DFT results

According to r²SCAN+U+rVV10, the (110) surface of Tl2MnF5·H2O (Cmcm) (ending in half a plane of Tl over O) has a local moment on the manganese atoms nearest the surface of 3.28 μB.